Simulation summary

1. ScIr3Si7 (space group R-3c): r²SCAN DOS at E_F with SOC 0.04 per eV per atom, cohesive energy with SOC 5.77 eV/atom
2. orthorhombic BaSr₂Au₄ (space group Immm): r²SCAN DOS at E_F with SOC 0.43 per eV per atom
3. rhombohedral BiAlSe₂ (space group R3̄m): r2SCAN+rVV10 DOS at E_F with SOC 0.14 per eV per atom
4. Yb4Ru7Sb6 (space group Im-3m): r²SCAN DOS at E_F with SOC 1.29 per eV per atom